- oxygen vacancy (V_O) close to the interface between amorphous ZrO2 and amorphous Al2O3, d = 1.7 Å from interface 2 into a-ZrO2, first shell 1 Al / 2 Zr: HISS (remark: one site in one model; the glass itself may hold the carrier; includes a wider rearrangement of the stack; the carrier is trapped on other atoms nearby; not converged with the cell's size; the same calculation in HSE06 missed its lab check) Fermi level above the amorphous ZrO2 VBM at which charge states +1 and 0 have equal formation energy 5.60 eV